Computed values

[B3LYP-D4/C-PCM] TiO2 model cluster Ti(OH)3-OTi(OH)3 at the second transition state of its titanium–oxygen bond scission by HF in aqueous medium, 2 further explicit waters, etchant at 1 mol/L, a path on which the metal first binds the new group; at this point: Ti-O breaks: length of the Ti–O bond to the leaving group = 2.847 angstrom, abs(ν_imag) = 65 1/cm
[ωB97X-D3(BJ)] gas-phase reaction Ti(OH)2Br2 + H2O → Ti(OH)3Br + HBr: length of the newly formed Ti–O bond in the first product = 1.78 angstrom, Mayer bond order of the new Ti-O bond in the first product = 1.12, first product's Hirshfeld charge on titanium = 0.61 e, length of the new hydrogen–bromine bond in the second reaction product = 1.42 angstrom, second-product Mayer bond order for the newly created H–Br bond = 0.99
[ωB97X-D3(BJ)] the product complex of the gas-phase silylation Ti(CH3CH(CH3)O)4 + Si2H6 → Ti(CH3CH(CH3)O)3(SiH3) + SiH3OCH(CH3)2, singlet: length of the Ti–O bond that is cleaved in the reaction = 2.15 angstrom, Mayer bond order of the reaction's scissile Ti–O bond = 0.28, scissile Si–Si bond distance = 4.42 angstrom, Mayer bond order of the Si-Si bond cleaved in the reaction = 0.00, Ti-Si internuclear distance for the bond formed in going from reactants to products = 2.56 angstrom, Mayer bond order of the new Ti–Si bond made by the reaction = 0.90
[B3LYP-D4/C-PCM] intermediate for Ti-O bond breaking in aqueous HF etching of TiO2 (cluster model Ti(OH)2F-OTi(OH)3), 3 further explicit waters, etchant at 1 mol/L, a path on which the metal first binds the new group; at this point: with the bond whole and a new group other than water on the metal: length of the Ti–O bond to the leaving group = 1.754 angstrom